First-principles data

CoIn6 (No. 123) was studied in LDA, where its average DOS within approximately ±0.4 eV of the Fermi level equals 0.624 states/eV per atom.
Within GGA-PBEsol, WInO4 (P21/c) is found to have an average DOS within approximately ±0.4 eV of the Fermi level of 0.398 states/eV per atom, a Voigt–Reuss–Hill shear modulus of 77.81 GPa, a Young's modulus (Voigt–Reuss–Hill average) of 204.3 GPa, a polycrystalline Poisson's ratio ν (Hill average) of 0.313, a longitudinal sound velocity v_l (polycrystalline) of 5.868 km s⁻¹ and a transverse sound velocity v_t of the polycrystalline aggregate of 3.061 km s⁻¹.
A titanium substitutional on lead (Ti_Pb) in PbO2 (No. 62) (1 in 8) was studied in HSE06, where its average DOS within approximately ±0.4 eV of the Fermi level equals 0.022 states/eV per atom.
BaSrMg12Zn8 (No. 187) was studied in BEEF-vdW (remark: doubtful), where its average DOS within approximately ±0.4 eV of the Fermi level equals 0.400 states/eV per atom.
Pd2AuCu4 (No. 63) was studied in LDA, where its average DOS within approximately ±0.4 eV of the Fermi level equals 0.323 states/eV per atom.
Within HSE06, a neutral Sr vacancy in SrAu3Ag2 (P6/mmm) (36-atom cell) (remark: doubtful) is found to have an average DOS within approximately ±0.4 eV of the Fermi level of 0.282 states/eV per atom.
Within SCAN+rVV10, a scandium substitutional on germanium (Sc_Ge) in A15 Nb3Ge (No. 223) (25% Sc) is found to have an average DOS within approximately ±0.4 eV of the Fermi level of 0.842 states/eV per atom.
Within rMS-RPBEl, a neutral Cu-on-Pd antisite in PdCuAl2 (P4/mmm) (32-atom cell) is found to have an average DOS within approximately ±0.4 eV of the Fermi level of 0.209 states/eV per atom.
Sc3GaO (No. 194) was studied in r²SCAN, where its average DOS within approximately ±0.4 eV of the Fermi level equals 0.771 states/eV per atom.
Fe substituting for Ni in Ti2NiB2 (P4/mbm) (1 in 8) was studied in HSE06, where its average DOS within approximately ±0.4 eV of the Fermi level equals 0.340 states/eV per atom.
Within GGA-PBEsol, PdBiSe (No. 198) is found to have an average DOS within approximately ±0.4 eV of the Fermi level of 0.412 states/eV per atom.
Within r²SCAN, a silicon substitutional on molybdenum (Si_Mo) in gamma-MoC (No. 187) (1 in 18) is found to have an average DOS within approximately ±0.4 eV of the Fermi level of 0.279 states/eV per atom.